When Cl on O's site in Cd3(AsO4)2 (space group P21/c) (site 4e at 0.12 0.56 0.11, in the growth that favours it most) is calculated with r2SCAN with HSE06 band edges, the formation energy with Fermi level in mid gap is 0.67 eV.
When Al on Zn's site in Zn3Mo2O9 (space group P21/m) (site 2a at 0 0 0, in the growth that favours it most) is calculated with r2SCAN with HSE06 band edges (remark: further charges may be stable), the formation energy with Fermi level in mid gap is 0.15 eV.
We ran r2SCAN with HSE06 band edges on Nb on Zr's site in Ba4Zr3O10 (space group I4/mmm) (site 2a at 0 0 0, in the growth that favours it most) (remark: further charges may be stable) and found that its formation energy with Fermi level in mid gap is -1.44 eV.
We ran r2SCAN with HSE06 band edges on a F-for-O substitution in barium germanate (BaGeO3) (space group P212121, orthorhombic) (site 4a at 0.24 0.1 0.59, in the growth that favours it most) and found that its formation energy with Fermi level in mid gap is 0.38 eV.
We ran r2SCAN with HSE06 band edges on a Tm-for-La substitution in LaV2O6(IO3) (space group Pbcm, orthorhombic) (in equilibrium with the phases into which the crystal would decompose) and found that its formation energy with Fermi level in mid gap is 0.66 eV.
We ran r2SCAN with HSE06 band edges on a Hf-on-Si antisite in HfSnSi2O7 (space group C2, monoclinic) (in the growth that favours it most) (remark: further charges may be stable) and found that its formation energy with Fermi level in mid gap is 1.54 eV.
We ran r2SCAN with HSE06 band edges on a K-for-Ba substitution in barium tungstate-II (site 4e at 0.5 0.56 0.85, in the growth that favours it most) and found that its formation energy with Fermi level in mid gap is 0.17 eV.
When a Si-for-vanadium substitution in shcherbinaite (vanadium(V) oxide) (in the growth that favours it most) is calculated with r2SCAN+rVV10 with HSE06 band edges, the formation energy with Fermi level in mid gap is 2.81 eV.
When an O-for-N substitution in strontium magnesium nitride SrMg2N2 (space group P-3m1, trigonal) (in the growth that favours it most) is calculated with r2SCAN with HSE06 band edges, the formation energy with Fermi level in mid gap is 0.54 eV.
We ran r2SCAN with HSE06 band edges on a vanadium-on-Mg antisite in magnesium vanadium nitride Mg2VN3 (space group Cmc21, orthorhombic) (in the growth that favours it most) (remark: further charges may be stable) and found that its formation energy with Fermi level in mid gap is 0.38 eV.
We ran r2SCAN with HSE06 band edges on a Cd self-interstitial in magnesium cadmium oxide MgCd3O4 (space group P-43m, cubic) (in the growth that favours it most) (remark: further charges may be stable) and found that its formation energy with Fermi level in mid gap is -0.73 eV.
We ran r2SCAN with HSE06 band edges on a S-on-N antisite in La5O2NS4 (space group C2/m, monoclinic) (in the growth that favours it most) (remark: further charges may be stable) and found that its formation energy with Fermi level in mid gap is -0.11 eV.
When Cl on O's site in ilmenite-type ZnGeO3 (space group R-3) (in the growth that favours it most) is calculated with r2SCAN with HSE06 band edges, the formation energy with Fermi level in mid gap is 1.46 eV.
We ran r2SCAN with HSE06 band edges on a N-on-O antisite in Hf3O3N2 (space group Cm, monoclinic) (site 2a at 0.11 0 0.18, in the growth that favours it most) (remark: further charges may be stable) and found that its formation energy with Fermi level in mid gap is 0.00 eV.
We ran r2SCAN with HSE06 band edges on a Cl-for-O substitution in lithium metagermanate (Li2GeO3) (space group Cmc21, orthorhombic) (site 8b at 0.15 0.18 0.4, in the growth that favours it most) and found that its formation energy with Fermi level in mid gap is 1.02 eV.
When an Al-for-Ge substitution in Ca2GeSiN4 (space group I-4, tetragonal) (in equilibrium with the phases into which the crystal would decompose) is calculated with r2SCAN with HSE06 band edges, the formation energy with Fermi level in mid gap is 0.53 eV.
We ran r2SCAN with HSE06 band edges on a Pr-for-Ca substitution in Ca2TiSnSi2O10 (space group P-1, triclinic) (in the growth that favours it most) (remark: further charges may be stable) and found that its formation energy with Fermi level in mid gap is -0.63 eV.
We ran r2SCAN with HSE06 band edges on a Bi self-interstitial in magnesium bismuth nitride Mg3BiN (space group Pm-3m, cubic) (in the growth that favours it most) (remark: further charges may be stable) and found that its formation energy with Fermi level in mid gap is 6.65 eV.
When a Gd-for-Sb substitution in antimony triselenide (Sb2Se3) (space group C2/m, monoclinic) (site 4i at 0.3 0 0.86, in the growth that favours it most) is calculated with r2SCAN+rVV10 with HSE06 band edges, the formation energy with Fermi level in mid gap is 0.04 eV.
When a F-on-Bi antisite in barium magnesium bismuth fluoride BaMgBiF (space group P4/nmm, tetragonal) (in the growth that favours it most) is calculated with r2SCAN+rVV10 with HSE06 band edges (remark: further charges may be stable), the formation energy with Fermi level in mid gap is 1.69 eV.
We ran r2SCAN with HSE06 band edges on a vanadium-for-Mg substitution in perovskite potassium magnesium trifluoride (space group Pm-3m, cubic) (in the growth that favours it most) and found that its formation energy with Fermi level in mid gap is -0.56 eV.
We ran r2SCAN with HSE06 band edges on a W-on-Bi antisite in russellite BWO (site 4a at 0.02 0.58 0.49, in the growth that favours it most) (remark: further charges may be stable) and found that its formation energy with Fermi level in mid gap is -0.88 eV.
When Nb on Hf's site in BaHfSi3O9 (space group P-6c2) (in the growth that favours it most) is calculated with r2SCAN with HSE06 band edges, the formation energy with Fermi level in mid gap is -0.69 eV.
When a Cl-for-O substitution in calcium titanium oxide CaTi2O5 (space group Pbam, orthorhombic) (site 4f at 0 0.5 0.29, in the growth that favours it most) is calculated with r2SCAN with HSE06 band edges (remark: further charges may be stable), the formation energy with Fermi level in mid gap is 0.02 eV.